DFT results

compound  space group  case  functional  remark  result
corundum (aluminum(III) oxide)  -  Ga atom occupying an Al lattice site, charge -1, spin 1/2, about C3 symmetry, nucleus: O with 4 Al at 1.86 to 1.99 Å, 3.2 Å from the atom with the most spin, mean of 3 alike  DFT-HSE06  this charge is never the stable one  isotropic ¹⁷O hyperfine coupling a -8.00 MHz; axial ¹⁷O hyperfine coupling b (A∥ = a + 2b) -0.59 MHz; quadrupole coupling eQVzz/h of ¹⁷O 2.29 MHz; field-gradient asymmetry η 0.42; net spin on the atom (in its Voronoi cell) 0.008 electrons; net s spin on the atom (in its PAW sphere) 0.001 electrons
alpha-quartz silicon(IV) oxide  P3221, #154  Pt interstitial defect, charge -1, spin 1/2, about C1 symmetry, nucleus: O with 2 Si at 1.60 to 1.63 Å, 3.17 Å from the atom with the most spin  r2SCAN on HSE06 geometries  this charge is never the stable one; in a test radical the isotropic part was over 25% off the all-electron value  isotropic ¹⁷O hyperfine coupling a -12.2 MHz; axial ¹⁷O hyperfine coupling b (A∥ = a + 2b) -2.12 MHz
monoclinic hafnium(IV) oxide  -  Ti interstitial defect, charge -1, spin 1/2, about C1 symmetry, nucleus: O with 4 Hf at 2.12 to 2.24 Å, 4.53 Å from the atom with the most spin  DFT-HSE06  -  isotropic ¹⁷O hyperfine coupling a -5.09 MHz; axial ¹⁷O hyperfine coupling b (A∥ = a + 2b) -1.56 MHz; net spin on the atom (in its Voronoi cell) 0.012 electrons; net s spin on the atom (in its PAW sphere) 0.001 electrons; net p spin on the atom (in its PAW sphere) 0.004 electrons
InGaZnO4 (indium gallium zinc oxide)  P2/m, #10  Mn atom occupying a Ga lattice site, Ga and Zn ordered in rows, charge +2, spin 1, about Cs symmetry, nucleus: O with 1 Mn at 1.73 Å, 1 Ga at 2.04 Å and 1 Zn at 2.14 Å, 1.73 Å from the atom with the most spin, mean of 2 alike  PBEsol on HSE06 geometries  -  isotropic ¹⁷O hyperfine coupling a -3.33 MHz; axial ¹⁷O hyperfine coupling b (A∥ = a + 2b) -9.67 MHz; quadrupole coupling eQVzz/h of ¹⁷O 6.16 MHz; net spin on the atom (in its Voronoi cell) 0.071 electrons